DFT results

harmonic transition-state theory on rev-vdW-DF2 gives the loss of one H atom from adsorbed SiH4 to the Mo(321) surface, leaving SiH3* and H*, at a chlorine precoverage of 7.2 atoms per nm² (cell cross-section 1.11 nm^2) (remark: this method missed its lab check on clean surfaces' barriers; an adsorbed state may be short-lived; it may split as it lands) a log10 of the forward rate constant in s⁻¹ (200 °C) of 13.0, a log10 of the forward rate constant in s⁻¹ (300 °C) of 13.1 and a log10 of the forward rate constant in s⁻¹ (400 °C) of 13.1.
rev-vdW-DF2 predicts that Zn_2 cluster on the clean GaN(10-10) surface (lowest-energy geometry found, no chemical reaction with the support) (remark: the same calculation in r2SCAN+rVV10 missed its lab check) has a binding energy per atom against isolated adatoms (positive if bound) of -0.03 eV, an energy to detach one atom as an isolated adatom of -0.06 eV, an energy per atom relative to the bulk metal of 0.29 eV and a binding energy per atom against free atoms (positive if bound) of 0.81 eV.
r²SCAN on HSE06 geometries gives Ca substituting for Y next to N substituting for O in cubic yttrium(III) oxide [#206] (charge +2, spin 1, on the Y site with 6 O at a mean 2.28 Å, about C1 symmetry, nucleus: Y with 6 O at 2.13 to 2.62 Å, 3.37 Å from the atom with the most spin) a net spin on the atom (in its Voronoi cell) of 0.006 electrons.
RPBE//rev-vdW-DF2 predicts that the reaction WCl6(g) + 3 chd(g) → W(s) + 3 C6H6(g) + 6 HCl(g) (chd: 1,3-cyclohexadiene) (remark: this method missed its lab check, putting depositions too far uphill) has an electronic reaction energy of -0.04 eV, a reaction free energy with each gas at 1 bar (200 °C) of -3.82 eV, a reaction free energy with each gas at 1 bar (300 °C) of -4.48 eV and a reaction free energy with each gas at 1 bar (400 °C) of -5.15 eV.